We ran r2SCAN on ZrTi3Cu4 (P4mm) and found that its ΔE_f is -0.12 eV per atom.
We ran r2SCAN+D3(BJ) on MgSc2Se4 (R-3m) and found that its ΔE_f is -1.59 eV per atom.
We ran BEEF-vdW on NbInO₄ (C2/m) (remark: doubtful: it includes the strain energy of another functional's geometry) and found that its ΔE_f is -2.27 eV per atom.
We ran HSE06 on GaBa₃O₄F (I4/mcm) and found that its ΔE_f is -2.77 eV per atom.
When CoAuP (P4/nmm) is calculated with PBEsol, the ΔE_f is -0.20 eV per atom.
When TiRu2PtAl2 (Cmmm) is calculated with PET-OMat-S (machine-learned potential), the ΔE_f is -0.86 eV per atom.
When CuYO₃ (R3̄c) is calculated with MACE-MPA-0 (machine-learned potential), the ΔE_f is -2.10 eV per atom.
We ran PET-OMAD-S (machine-learned potential) on PbIn₂HgCl₄ (C2/m) and found that its ΔE_f is -0.81 eV per atom.